r2SCAN predicts that an O atom (bonded to 2 In, 1 Ga and 1 Zn; 2.77 Å from the defect) at an O vacancy with one H 2.9 Å away (charge -1; as H on metal; the missing O was bonded to 2 Ga and 1 Zn; the metals nearest to the vacant site are In at 2.1 Å, In at 2.1 Å, Zn at 2.2 Å, Zn at 3.3 Å and Ga at 3.4 Å) in In-Ga-Zn oxide (amorphous, 2:1:2 metal atomic ratio) (remark: such values missed their lab check; a learned potential made the glass; it may ionize in a larger cell; metals trap two of the electrons, and in HSE06 such forms are almost never as stable as charge +1; includes a lasting rearrangement of the glass) has a ¹⁷O quadrupole coupling constant (C_Q) of -2.82 MHz and an electric-field-gradient (EFG) asymmetry η of 0.70.
r2SCAN gives an O atom (bonded to 1 In and 2 Ga; 2.97 Å from the defect) at interstitial H (charge -1; as H on metal; nearest metals Ga at 1.5 Å, In at 2.2 Å, Ga at 2.7 Å, Ga at 3.1 Å and Ga at 3.2 Å) in In-Ga-O in the amorphous phase (In:Ga at. ratio 1:5) (remark: such values missed their lab check; a learned potential made the glass; usually not the lowest form at this charge) a ¹⁷O quadrupole coupling constant (C_Q) of 4.88 MHz and an electric-field-gradient (EFG) asymmetry η of 0.48.
r2SCAN gives an O atom (bonded to 2 In and 2 Zn; 2.75 Å from the defect) at interstitial H (charge -1; as H on metal; nearest metals In at 1.9 Å, In at 2.0 Å, Zn at 2.8 Å, In at 2.9 Å and Zn at 3.1 Å) in amorphous In-Zn oxide (In:Zn = 1:2) (remark: such values missed their lab check; a learned potential made the glass; usually not the lowest form at this charge) a ¹⁷O quadrupole coupling constant (C_Q) of -2.93 MHz and an electric-field-gradient (EFG) asymmetry η of 0.87.
r2SCAN predicts that an O atom (bonded to 1 In, 2 Ga and 1 Zn; to 2 Ga and 1 Zn without the defect; 3.61 Å from the defect) at an O vacancy (charge +2; the missing O was bonded to 1 In and 2 Ga; nearest metals Ga at 1.8 Å, In at 2.4 Å, Ga at 2.7 Å, Ga at 3.2 Å and In at 3.6 Å) in In-Ga-Zn oxide (amorphous, 1:1:2 metal atomic ratio) (remark: such values missed their lab check; a learned potential made the glass) has a ¹⁷O quadrupole coupling constant (C_Q) of 2.81 MHz and an electric-field-gradient (EFG) asymmetry η of 0.60.
r2SCAN gives an O atom (bonded to 2 In and 2 Zn; 2.96 Å from the defect) at interstitial H (charge +1; as a hydroxyl; nearest metals Zn at 2.4 Å, Zn at 2.4 Å, In at 2.5 Å, In at 2.6 Å and In at 2.7 Å) in In-Ga-Zn oxide (amorphous, 2:1:3 metal atomic ratio) (remark: such values missed their lab check; a learned potential made the glass) a ¹⁷O quadrupole coupling constant (C_Q) of 4.00 MHz and an electric-field-gradient (EFG) asymmetry η of 0.44.
HSE06 on r2SCAN geometries predicts that an O atom (bonded to 1 In and 2 Ga; 3.83 Å from the defect) at interstitial H (charge -1; as H on metal; nearest metals In at 1.8 Å, Ga at 2.9 Å, Ga at 3.0 Å, Ga at 3.2 Å and Ga at 3.3 Å) in In-Ga-O in the amorphous phase (In:Ga at. ratio 1:1) (remark: such values missed their lab check; a learned potential made the glass; usually not the lowest form at this charge) has a ¹⁷O quadrupole coupling constant (C_Q) of 5.84 MHz.
HSE06 on r2SCAN geometries predicts that an O atom (bonded to 2 Ga and 1 Zn; 3.01 Å from the defect) at interstitial H (charge -1; as H on metal; nearest metals Zn at 1.6 Å, Zn at 1.7 Å, Zn at 2.8 Å, Ga at 3.0 Å and Zn at 3.1 Å) in amorphous Ga-Zn oxide (Ga:Zn = 2:1) (remark: such values missed their lab check; a learned potential made the glass; usually not the lowest form at this charge) has a ¹⁷O quadrupole coupling constant (C_Q) of 4.80 MHz.
HSE06 on r2SCAN geometries gives an O atom (bonded to 3 Ga at 1.86 to 1.89 Å) in amorphous Ga-Zn oxide (Ga:Zn = 5:1) (defect-free, quenched sample 3) (remark: such values missed their lab check; a learned potential made the glass) a ¹⁷O quadrupole coupling constant (C_Q) of 6.09 MHz.
HSE06 on r2SCAN geometries gives an O atom (bonded to 1 In, 2 Ga and 1 Zn; 2.72 Å from the defect) at interstitial H (charge -1; as H on metal; nearest metals In at 1.9 Å, In at 2.0 Å, Ga at 3.0 Å, Ga at 3.2 Å and In at 3.4 Å) in In-Ga-Zn oxide (amorphous, 2:3:1 metal atomic ratio) (remark: such values missed their lab check; a learned potential made the glass; the structure isn't a minimum in HSE06; usually not the lowest form at this charge; the sign means little, as η is near 1) a ¹⁷O quadrupole coupling constant (C_Q) of -2.88 MHz.
HSE06 on r2SCAN geometries gives an O atom (bonded to 1 In and 2 Ga; 2.69 Å from the defect) at an O vacancy holding one H (charge +1; as H on metal; the missing O was bonded to 3 Ga; nearest metals Ga at 1.8 Å, Ga at 2.0 Å, Ga at 2.5 Å, Ga at 3.4 Å and In at 3.6 Å) in In-Ga-Zn oxide (amorphous, 1:4:1 metal atomic ratio) (remark: such values missed their lab check; a learned potential made the glass) a ¹⁷O quadrupole coupling constant (C_Q) of 5.14 MHz.
LAK on r2SCAN geometries gives an O atom (bonded to 1 In and 2 Zn; 3.05 Å from the defect) at interstitial H (charge -1; as a hydroxyl; nearest metals Zn at 2.3 Å, Zn at 2.5 Å, Zn at 2.5 Å, Zn at 2.5 Å and In at 2.8 Å) in In-Zn-O in the amorphous phase (In:Zn at. ratio 1:5) (remark: such values missed their lab check; a learned potential made the glass; it may ionize in a larger cell; metals trap two of the electrons, and in HSE06 such forms are almost never as stable as charge +1; includes a lasting rearrangement of the glass) a ¹⁷O quadrupole coupling constant (C_Q) of 3.20 MHz.
HSE06 on r2SCAN geometries predicts that an O atom (bonded to 3 In at 2.01 to 2.14 Å) (the lower in coupling of 2 such) in In-Ga-O in the amorphous phase (In:Ga at. ratio 3:1) (melt-quench model no. 7, without defects) (remark: such values missed their lab check; a learned potential made the glass) has a ¹⁷O quadrupole coupling constant (C_Q) of 4.41 MHz.